Calculated properties

NdCuIn (P-62m) was studied in r2SCAN, where its elastic constant (C11) equals 111 GPa, its elastic constant (C12) equals 37.1 GPa, its elastic constant (C13) equals 72.6 GPa, its elastic constant (C33) equals 87.5 GPa and its elastic constant (C44) equals 48.5 GPa.
Within r2SCAN, VFe2Co (P4/mmm) is found to have an elastic constant (C11) of 272 GPa, an elastic constant (C12) of 73.6 GPa, an elastic constant (C13) of 125 GPa, an elastic constant (C33) of 254 GPa, an elastic constant (C44) of 117 GPa and an elastic constant (C66) of 72.7 GPa.
HfTi (Cmcm) was studied in r2SCAN, where its elastic constant (C11) equals 231 GPa, its elastic constant (C12) equals 50.8 GPa, its elastic constant (C13) equals 62.5 GPa, its elastic constant (C22) equals 190 GPa, its elastic constant (C23) equals 81.2 GPa and its elastic constant (C33) equals 173 GPa.
Within r2SCAN, Ca4SeS3 (P2/c) is found to have an elastic constant (C46) of 9.2 GPa.
Within r2SCAN, Ce4Rh4Si3 (C2/c) is found to have an elastic constant (C44) of 45.7 GPa, an elastic constant (C55) of 40.3 GPa, an elastic constant (C66) of 35.9 GPa, an elastic constant (C15) of -10.2 GPa, an elastic constant (C25) of 18.0 GPa and an elastic constant (C35) of -6.1 GPa.
ScRhIrGa (F-43m) was studied in r2SCAN, where its elastic constant (C11) equals 310 GPa, its elastic constant (C12) equals 140 GPa and its elastic constant (C44) equals 103 GPa.
Y2Au3Zn4Ga (P-4m2) was studied in r2SCAN, where its elastic constant (C11) equals 105 GPa, its elastic constant (C12) equals 93.0 GPa, its elastic constant (C13) equals 97.3 GPa, its elastic constant (C33) equals 137 GPa, its elastic constant (C44) equals 34.1 GPa and its elastic constant (C66) equals 35.1 GPa.
Within r2SCAN, SrCaNF (R3m) is found to have an elastic constant (C11) of 134 GPa, an elastic constant (C12) of 45.9 GPa, an elastic constant (C13) of 17.4 GPa, an elastic constant (C33) of 138 GPa, an elastic constant (C44) of 5.3 GPa and an elastic constant (C14) of 1.3 GPa.
Within r2SCAN, NaCa2IO6 (P2_1/c) is found to have an elastic constant (C46) of -1.8 GPa.
Mn3Fe2V(PO4)6 (P1) was studied in r2SCAN+U, where its elastic constant (C11) equals 237 GPa, its elastic constant (C12) equals 111 GPa, its elastic constant (C13) equals 97.7 GPa, its elastic constant (C22) equals 243 GPa, its elastic constant (C23) equals 95.8 GPa and its elastic constant (C33) equals 182 GPa.
Ti2TaIn (P4/mmm) was studied in r2SCAN, where its elastic constant (C11) equals 174 GPa, its elastic constant (C12) equals 110 GPa, its elastic constant (C13) equals 89.2 GPa, its elastic constant (C33) equals 154 GPa, its elastic constant (C44) equals 89.2 GPa and its elastic constant (C66) equals 81.6 GPa.
La6CO3N2 (C2/m) was studied in r2SCAN, where its elastic constant (C46) equals -1.9 GPa.
C12H10BrCuN6 (P-1) was studied in r2SCAN+rVV10, where its elastic constant (C44) equals 22.1 GPa, its elastic constant (C55) equals 8.4 GPa, its elastic constant (C66) equals 5.0 GPa, its elastic constant (C14) equals -1.2 GPa, its elastic constant (C15) equals -3.0 GPa and its elastic constant (C16) equals 1.0 GPa.
Within r2SCAN, SrCu3Se3 (R-3) is found to have an elastic constant (C11) of 94.4 GPa, an elastic constant (C12) of 42.1 GPa, an elastic constant (C13) of 31.8 GPa, an elastic constant (C33) of 86.4 GPa, an elastic constant (C44) of 16.0 GPa and an elastic constant (C14) of 0.6 GPa.
Within r2SCAN, SrGe2O5 (C2/c) (remark: elastically unstable) is found to have an elastic constant (C46) of 16.1 GPa.
Within r2SCAN, SrPdSi (P2_13) is found to have an elastic constant (C11) of 96.6 GPa, an elastic constant (C12) of 63.6 GPa and an elastic constant (C44) of 33.0 GPa.
Within r2SCAN, RuRh3Pt4 (C2/m) is found to have an elastic constant (C11) of 478 GPa, an elastic constant (C12) of 193 GPa, an elastic constant (C13) of 183 GPa, an elastic constant (C22) of 446 GPa, an elastic constant (C23) of 213 GPa and an elastic constant (C33) of 452 GPa.
Within r2SCAN+rVV10, Au3NbTe2Se2 (Cmm2) is found to have an elastic constant (C44) of 16.2 GPa, an elastic constant (C55) of 12.5 GPa and an elastic constant (C66) of 23.0 GPa.
Within r2SCAN+rVV10, CuTa2S4 (P3m1) is found to have an elastic constant (C11) of 212 GPa, an elastic constant (C12) of 61.1 GPa, an elastic constant (C13) of 19.9 GPa, an elastic constant (C33) of 97.7 GPa, an elastic constant (C44) of 16.2 GPa and an elastic constant (C14) of -0.5 GPa.
Within r2SCAN+rVV10, C9H6EuN3O7 (P-1) is found to have an elastic constant (C24) of -18.6 GPa, an elastic constant (C25) of 1.1 GPa, an elastic constant (C26) of -8.5 GPa, an elastic constant (C34) of -11.0 GPa, an elastic constant (C35) of 12.5 GPa and an elastic constant (C36) of -0.3 GPa.
Within r2SCAN+rVV10, Ag2HgGeTe2Se2 (C2) is found to have an elastic constant (C11) of 42.6 GPa, an elastic constant (C12) of 24.0 GPa, an elastic constant (C13) of 20.6 GPa, an elastic constant (C22) of 45.1 GPa, an elastic constant (C23) of 31.6 GPa and an elastic constant (C33) of 57.8 GPa.
Within r2SCAN, Ba2AgAu (P21/m) is found to have an elastic constant (C11) of 41.5 GPa, an elastic constant (C12) of 22.4 GPa, an elastic constant (C13) of 17.4 GPa, an elastic constant (C22) of 45.2 GPa, an elastic constant (C23) of 24.9 GPa and an elastic constant (C33) of 42.0 GPa.
LaCrOS2 (Pnma) was studied in r2SCAN, where its elastic constant (C11) equals 199 GPa, its elastic constant (C12) equals 53.8 GPa, its elastic constant (C13) equals 58.8 GPa, its elastic constant (C22) equals 186 GPa, its elastic constant (C23) equals 57.1 GPa and its elastic constant (C33) equals 156 GPa.
Sr2Ag3InSn4 (P-4m2) was studied in r2SCAN, where its elastic constant (C11) equals 80.1 GPa, its elastic constant (C12) equals 41.6 GPa, its elastic constant (C13) equals 38.4 GPa, its elastic constant (C33) equals 106 GPa, its elastic constant (C44) equals 21.0 GPa and its elastic constant (C66) equals 24.1 GPa.